Simulation summary

We ran r2SCAN+U on CsCaPuF6 (space group Imma) and found that its absolute value of eQV_zz/h at the calcium nucleus is 3.40 MHz and its frequency of the uppermost Ca NQR line is 0.718 MHz. When CaB2C2 (space group P4/mbm) is calculated with r²SCAN, the absorptive part of the interband relative permittivity at 0.5 eV is 0.00, the absorptive part of the interband relative permittivity at 0.75 eV is 0.04, the absorptive part of the interband relative permittivity at 1 eV is 0.68, the absorptive part of the interband relative permittivity at 1.25 eV is 12, the absorptive part of the interband relative permittivity at 1.5 eV is 14 and the absorptive part of the interband relative permittivity at 2 eV is 5.9. When Sc2VTe4 (space group Cm) is calculated with r2SCAN+rVV10, the cell volume per atom is 27.4 Å³/atom. When ScCr2Al4 (space group I4/mmm) is calculated with r²SCAN, the Sc 3d projected DOS at the Fermi level (states/eV per Sc atom) is 1.05, the Cr 3d projected DOS at the Fermi level (states/eV per Cr atom) is 0.42 and the Al 3p projected DOS at the Fermi level (states/eV per Al atom) is 0.18. We ran r2SCAN+rVV10 on C4H12Cu3N20 (space group P-1) and found that its electron effective mass m* (in-plane) is 8.8 m_e, its electron DOS effective mass is 5.6 m_e, its effective density of states in the conduction band at 300 K is 3.3e+20 cm⁻³, its CB1–CB2 separation within the CBM spin channel is 0.00 eV, its energy of the opposite-spin conduction band minimum above the CBM is 2.48 eV and its hole effective mass mh* is 7.4 m_e. When Ti2NiP5 (space group Pnma) is calculated with r²SCAN, the Drude plasma energy ħΩ_p is 2.63 eV, the root-mean-square Fermi velocity is 4.02 ×10⁵ m/s, the ρ·λ is 31.1 ×10⁻¹⁶ Ω m², the lowest plasma frequency ωp is 1.56 eV, the maximum plasma energy ħω_p is 3.37 eV and the resistivity scaling figure of merit ρλ for the best axis is 19.2 ×10⁻¹⁶ Ω m². We ran HSE on LuBiO4 (space group I41/a) and found that its computed smallest direct gap is 2.32 eV, its computed band gap with SOC is 2.29 eV and its computed smallest same-k valence-to-conduction gap with SOC is 2.33 eV. We ran r²SCAN on ScCoNiSn (space group F-43m) and found that its n(Sc 3d) per atom summed over filled states is 2.1, its band center ε_3d − EF of occupied Sc states is -2.47 eV, its n(Co 3d) per atom summed over filled states is 7.9, its band center ε_3d − EF of occupied Co states is -2.39 eV, its n(Ni 3d) per atom summed over filled states is 8.9 and its band center ε_3d − EF of occupied Ni states is -2.40 eV.